compound & case & method & remark & result \\
\hline
interstitially incorporated Ge in amorphous Ta$_4$N & inserted into the largest voids, then relaxed, average over sites & PBEsol on r2SCAN geometries & the same calculation in r2SCAN missed its lab check; a learned potential made the glass; other atoms move most in some hops; single hops understate the barrier to diffusion & migration barrier of the lowest-energy single hop, relative to its starting site 2.05 eV; saddle-point energy of the lowest-barrier hop relative to bulk Ge 0.87 eV \\
interstitially incorporated Sb in amorphous Ta$_{50}$C$_{25}$N$_{25}$ & inserted into the largest voids, then relaxed, average over sites & RPBE on r2SCAN geometries & the same calculation in r2SCAN missed its lab check; a learned potential made the glass; other atoms move most in some hops; single hops understate the barrier to diffusion & migration barrier of the lowest-energy single hop, relative to its starting site 2.20 eV; saddle-point energy of the lowest-barrier hop relative to bulk Sb 4.38 eV \\